DFT results

## Mn5TaW2O12 [P1]
r2SCAN+U results
E_f: -2.2 eV atom⁻¹